{"formula": "Ga4SnSb2Te", "sg": "I-42m", "case": "interstitial Ca", "xc": "r2SCAN+rVV10", "volume change on inserting one Ca atom [Å³]": 47.4, "Ca-induced change in net cell magnetic moment (one atom added) [μB]": 0.00}